Computed values

bare TiSi2 (001) substrate (C54 phase), Mo atom (bonded to O and 4 Cl, and to 2 Si and Ti of the surface) of intact adsorbed MoOCl4, coverage 0.64 per nm²; r2SCAN+rVV10 (remark: the thin slab distorts; the surface is metastable, as it has a lower form; partly dissociated, with a bond stretched by over 18%; at best metastable, as a reacted form is lower); bonded Mo–O distance 1.97 angstrom; shortest Mo–Cl bond 2.36 angstrom; max. Mo-Cl bond distance 2.67 angstrom; shortest Mo(adsorbate)–Si(surface) bond length 2.50 angstrom; distance from Mo to the farthest surface Si atom bonded to it 2.51 angstrom; Mo(adsorbate)-Ti(surface) bond distance 3.15 angstrom